1. W2VSnS8 (space group Imm2): r2SCAN+D3(BJ) energy of formation -0.7 eV per atom
2. Cs2AgBiCl6 (space group I4/m): DFT-HSE06 (remark: doubtful: it includes the strain energy of another functional's geometry) energy of formation -1.4 eV per atom
3. Zr2Ti3C5 (space group Immm): DFT-HSE06 (remark: doubtful: it includes the strain energy of another functional's geometry) energy of formation -0.9 eV per atom
4. BiSbTe3 (space group R3m), sheet, 1 ML: r2SCAN+D4 (remark: doubtful: it includes the strain energy of another functional's geometry) energy of formation -0.1 eV per atom
5. Ta3SiGe5 (space group C2): DFT-r2SCAN energy of formation -0.2 eV per atom
6. HfNb4C3 (space group P63/mmc): rev-vdW-DF2 (remark: doubtful: it includes the strain energy of another functional's geometry) energy of formation -0.5 eV per atom
7. Ag2CdSiS3Se (space group Cm): MACE-MPA-0+D3(BJ) (machine-learned potential) energy of formation -0.5 eV per atom
8. MgLa2Co2 (space group Immm): DFT (LDA) (remark: doubtful: it includes the strain energy of another functional's geometry) energy of formation 0.0 eV per atom
9. Ba2CuAgF12 (space group C2/m): DFT (LDA) (remark: doubtful: it includes the strain energy of another functional's geometry) energy of formation -2.4 eV per atom
10. MgCd3Pt6Si2 (space group R3m): N12 (remark: doubtful: it includes the strain energy of another functional's geometry) energy of formation -0.6 eV per atom
11. GeGa2Te4 (space group I-4): DFT-PBEsol energy of formation -0.1 eV per atom
12. La2BiS (space group R-3m): r2SCAN+SOC (remark: doubtful: it includes the strain energy of another functional's geometry) energy of formation -1.8 eV per atom
13. Ca2Cu (space group Pnma): DFT-r2SCAN energy of formation -0.1 eV per atom
14. HfZrSSe3 (space group Cm): SCAN (remark: doubtful: it includes the strain energy of another functional's geometry) energy of formation -1.6 eV per atom
15. Os4SiGe3 (space group R3): DFT-r2SCAN energy of formation 0.0 eV per atom
16. Sr2Mn2SnO8 (space group C2/m): DFT-HSE06 energy of formation -2.1 eV per atom